{"compound": "ZrF2 adsorbed at the Si-terminated ZrSi2(021) surface, indexed with c < a < b", "method": "r²SCAN+rVV10//rev-vdW-DF2", "remark": "the same calculation in rev-vdW-DF2 missed its lab check", "ΔEf (vs. Zr(s), HF(g), H2(g)) [eV]": -4.85}
{"compound": "SiF2N(CH3)2 on Si-terminated Mo5Si3(110)", "method": "optB88-vdW//rev-vdW-DF2", "remark": "the same calculation in rev-vdW-DF2 missed its lab check", "E_form relative to CH4, NH3, SiH4, HF and H2 gases [eV]": -2.70}
{"compound": "Ru(cyclo[CCHCHCHCH])Cp adsorbed on Al/Ru-terminated RuAl(110)", "method": "RPBE//rev-vdW-DF2", "remark": "the same calculation in rev-vdW-DF2 missed its lab check; an adsorbate's ring lies on the surface, and has nearly left its metal", "ΔEf (vs. Ru(s), CH4(g), H2(g)) [eV]": 12.70}
{"compound": "RhCl(CO) on O/Rh(211) at an O precoverage of 15.0 atoms/nm²", "system": "surface cell area 1.07 nm²", "method": "rev-vdW-DF2", "remark": "this method missed its lab check on clean surfaces; the surface itself rearranges; the layer rearranges into a higher form than its reference, and a lower one may exist; the search may have missed a lower arrangement of the layer", "ΔEf (vs. Rh(s), CH4(g), H2O(g), HCl(g), H2(g)) [eV]": 1.27}